{"compound": "carbon", "system": "substitutional boron (B_C) in a sheet, 1 in 32", "method": "RPBE", "remark": "doubtful", "M_tot per cell [μB]": 0.500, "highest spin magnetic moment among all atomic sites [μB]": 0.045}
{"compound": "BiMnSbTe4", "system": "silicon replacing antimony (Si_Sb) in a sheet, 1 in 4", "method": "PBE", "M_tot per cell [μB]": 19, "highest spin magnetic moment among all atomic sites [μB]": 4.358}